## a-C:H with 36 at.% H (modeled as C96H54), reaction C=C + HF → C(F)-CH of one molecule with one C=C bond, at one 1.34 Å bond picked for a low transition state, with the attacked C bonded to 3 C, and the double bond's other C to 1 H and 2 C at angles of 116° and 128° to the bond
transition-state theory on r²SCAN+rVV10 results
remark: not checked against measurements; the glass is a bond-switching model; no tunnelling or back reaction
log10 of the prefactor in s⁻¹ (including the zero-point term, 900 °C): 12.8

## non-crystalline SiCN hydrogenated to 39 at.% H (cell formula Si36N22C28H54), reaction Si-H + CH3OH → Si-OCH3 + H2 of one molecule with one Si-H bond, at one 1.49 Å bond picked for a low product, with the attacked Si bonded to 1 H, 1 N and 2 C, and the leaving H to 1 Si
transition-state theory on r²SCAN+rVV10 results
remark: not checked against measurements; the glass is a bond-switching model; no tunnelling or back reaction
log10 of the prefactor in s⁻¹ (including the zero-point term, 25 °C): 13.9
log10 of the rate constant in s⁻¹ (once the molecule is beside the bond, 400 °C): -0.1
log10 of the rate per bond in s⁻¹ (in equilibrium with the gas at 1 bar, 400 °C): -3.7
log10 of the prefactor in s⁻¹ (including the zero-point term, 400 °C): 12.9
log10 of the rate constant in s⁻¹ (once the molecule is beside the bond, 900 °C): 5.1
log10 of the rate per bond in s⁻¹ (in equilibrium with the gas at 1 bar, 900 °C): 0.2

## hydrogenated amorphous silicon carbide (a-SiC:H, 42 at.% H, Si40C44H60 cell), reaction Si-H + H2 → Si-H + H2 of one molecule with one Si-H bond, for one representative 1.48 Å bond, attacked Si with Si–H 1.48 Å and Si–C 1.84, 1.88 and 1.95 Å, leaving H bonded to 1 Si
transition-state theory on r²SCAN+rVV10 results
remark: not checked against measurements; the glass is a bond-switching model; other bonds change too; no tunnelling or back reaction
log10 of the prefactor in s⁻¹ (including the zero-point term, 25 °C): 11.1
log10 of the rate constant in s⁻¹ (once the molecule is beside the bond, 400 °C): -9.3
log10 of the rate per bond in s⁻¹ (in equilibrium with the gas at 1 bar, 400 °C): -14.8
log10 of the prefactor in s⁻¹ (including the zero-point term, 400 °C): 10.9
log10 of the rate constant in s⁻¹ (once the molecule is beside the bond, 900 °C): -0.9
log10 of the rate per bond in s⁻¹ (in equilibrium with the gas at 1 bar, 900 °C): -5.7

## hydrogenated amorphous silicon nitride (SiN:H) with 20% H (modelled as Si44N62H26), reaction Si-N + HF → Si-F + H-N of one molecule with one Si-N bond, at one 1.78 Å bond picked for a low transition state, with the attacked Si bonded to 4 N, and the leaving N to 1 H and 2 Si at angles of 112° and 133° to the bond
transition-state theory on r²SCAN+rVV10 results
remark: not checked against measurements; the glass is a bond-switching model; the highest of 2 saddles; the attacked bond doesn't fully break; a higher saddle may lie on the way; no tunnelling or back reaction
log10 of the prefactor in s⁻¹ (including the zero-point term, 900 °C): 12.1

## amorphous SiO2 with one OH group per six Si atoms (Si36O75H6 model), reaction Si-O + HF → Si-F + H-O of one molecule with one Si-O bond, attack on Si bonded to 4 O, cleaving one 1.62 Å bond to O that bridges 2 Si at 138°, site chosen for low product energy
transition-state theory on r²SCAN+rVV10 results
remark: not checked against measurements; the glass is a bond-switching model; no tunnelling or back reaction
log10 of the prefactor in s⁻¹ (including the zero-point term, 900 °C): 12.2

## amorphous SiBCN with 8 at.% H (Si28B24N54C8H10 model), reaction Si-N + HF → Si-F + H-N of one molecule with one Si-N bond, at one 1.83 Å bond picked for a low product, with the attacked Si bonded to 3 N and 1 C, and the leaving N to 1 B and 2 Si at angles of 97° and 127° to the bond
transition-state theory on r²SCAN+rVV10 results
remark: not checked against measurements; the glass is a bond-switching model; no tunnelling or back reaction
log10 of the prefactor in s⁻¹ (including the zero-point term, 25 °C): 13.8
log10 of the prefactor in s⁻¹ (including the zero-point term, 400 °C): 13.0
log10 of the prefactor in s⁻¹ (including the zero-point term, 900 °C): 12.8

## amorphous SiOCN with 11% H (modelled as Si40O40N18C10H14), reaction Si-O + H2 → Si-H + H-O of one molecule with one Si-O bond, at one 1.62 Å bond picked as typical, with the attacked Si bonded to 3 O and 1 N, and the leaving O to 2 Si at an angle of 120° to the bond
transition-state theory on r²SCAN+rVV10 results
remark: not checked against measurements; the glass is a bond-switching model; the attacked bond doesn't fully break; no tunnelling or back reaction
log10 of the prefactor in s⁻¹ (including the zero-point term, 25 °C): 10.2
log10 of the rate constant in s⁻¹ (once the molecule is beside the bond, 400 °C): -11.2
log10 of the rate per bond in s⁻¹ (in equilibrium with the gas at 1 bar, 400 °C): -14.9
log10 of the prefactor in s⁻¹ (including the zero-point term, 400 °C): 10.3
log10 of the rate constant in s⁻¹ (once the molecule is beside the bond, 900 °C): -2.1
log10 of the rate per bond in s⁻¹ (in equilibrium with the gas at 1 bar, 900 °C): -5.8

## Si52N56H16 model of Si-rich a-SiN:H with 13% hydrogen content, reaction Si-N + H2 → Si-H + H-N of one molecule with one Si-N bond, at one 1.79 Å bond picked as typical, with the attacked Si bonded to 1 H, 2 N and 1 Si, and the leaving N to 3 Si at angles of 108° and 115° to the bond
transition-state theory on r²SCAN+rVV10 results
remark: not checked against measurements; the glass is a bond-switching model; other bonds change too; no tunnelling or back reaction
log10 of the prefactor in s⁻¹ (including the zero-point term, 25 °C): 12.2
log10 of the rate constant in s⁻¹ (once the molecule is beside the bond, 400 °C): -2.2
log10 of the rate per bond in s⁻¹ (in equilibrium with the gas at 1 bar, 400 °C): -12.9
log10 of the prefactor in s⁻¹ (including the zero-point term, 400 °C): 12.1
log10 of the rate constant in s⁻¹ (once the molecule is beside the bond, 900 °C): 3.8
log10 of the rate per bond in s⁻¹ (in equilibrium with the gas at 1 bar, 900 °C): -4.7